With DFT (PBEsol), we obtain for the neutral V<sub>Zn</sub> defect in PbZnO<sub>2</sub> (No. 129) (supercell of 32 atoms) (remark: doubtful: the moment doesn't fit the electron count, so bands are partly filled on this k-mesh) a net spin magnetic moment per cell of 0.935 μB and a largest atomic spin magnetic moment of 0.101 μB.

Calculations on Au substituting for Ni in Fe3Co2Ni (P4/mmm) (1 in 4) with revTPSS (remark: doubtful) yield a net spin magnetic moment per cell of 49.07 μB.

With DFT-LDA, we obtain for the Sb<sub>Se</sub> defect in ordered CaTe<sub>0.75</sub>Se<sub>0.25</sub> (No. 221) (substitution level 1/4) (remark: doubtful: the moment doesn't fit the electron count, so bands are partly filled on this k-mesh) a net spin magnetic moment per cell of 0.776 μB and a largest atomic spin magnetic moment of 0.161 μB.

With DFT (PBE), we obtain for the N<sub>O</sub> defect (site 4 of 4) in KLaTi<sub>2</sub>O<sub>6</sub> (No. 25) (substitution level 1/24) a net spin magnetic moment per cell of 1 μB and a largest atomic spin magnetic moment of 0.782 μB.

Calculations on substitutional vanadium on the molybdenum site in a sheet of MoSe<sub>2</sub> (molybdenum diselenide) (14.3% V-doped) with DFT (PBEsol) (remark: doubtful: the moment doesn't fit the electron count, so bands are partly filled on this k-mesh) yield a net spin magnetic moment per cell of 0.556 μB and a largest atomic spin magnetic moment of 0.178 μB.

With DFT (PBEsol), we obtain for the neutral H<sub>i</sub> defect in K<sub>2</sub>NiF<sub>4</sub> (potassium tetrafluoronickelate(II)) (No. 69) (supercell of 28 atoms) (remark: doubtful) a net spin magnetic moment per cell of 0.303 μB and a largest atomic spin magnetic moment of 1.553 μB.

Calculations on the Sb<sub>Ni</sub> defect in NiO (nickel(II) oxide) (No. 166) (substitution level 1/14) with PW91 (remark: doubtful: the moment doesn't fit the electron count, so bands are partly filled on this k-mesh) yield a net spin magnetic moment per cell of 1.49 μB and a largest atomic spin magnetic moment of 1.327 μB.

Calculations on the W<sub>In</sub> defect in InGaO<sub>3</sub> (No. 155) (substitution level 1/8) with DFT (PBEsol) (remark: doubtful: the moment doesn't fit the electron count, so bands are partly filled on this k-mesh) yield a net spin magnetic moment per cell of 2.481 μB and a largest atomic spin magnetic moment of 1.617 μB.

Calculations on the Cl<sub>O</sub> defect (site 2 of 4) in BaSrRu<sub>2</sub>O<sub>6</sub> (No. 38) (substitution level 1/18) with DFT-LDA (remark: doubtful) yield a net spin magnetic moment per cell of 0.005 μB.

With RPBE, we obtain for the Br<sub>Se</sub> defect (site 1 of 2) in ordered GeS<sub>0.5</sub>Se<sub>1.5</sub> (No. 5) (in-plane biaxial strain of +2%, (100)-oriented ({001} in the tetragonal setting), 1 of 18 sites doped) a net spin magnetic moment per cell of 0.999 μB and a largest atomic spin magnetic moment of 0.155 μB.

Calculations on the F<sub>O</sub> defect (1-fold site) in PbTi<sub>2</sub>SnO<sub>6</sub> (No. 99) (8.33% F-doped) with r2SCAN meta-GGA yield a net spin magnetic moment per cell of 1 μB and a largest atomic spin magnetic moment of 0.489 μB.

With DFT (PBEsol), we obtain for the Ga<sub>Si</sub> defect in Mg<sub>2</sub>TiSiO<sub>6</sub> (No. 146) (substitution level 1/4) a net spin magnetic moment per cell of 1 μB and a largest atomic spin magnetic moment of 0.073 μB.